Simulation summary

## SrCa<sub>2</sub>Te<sub>3</sub> [Immm, #71], Sr self-interstitial, at the chemical potential limit most favorable to the defect
r2SCAN+rVV10 with HSE06 band edges results
remark: further charges may be stable
midgap formation energy: 1.54 eV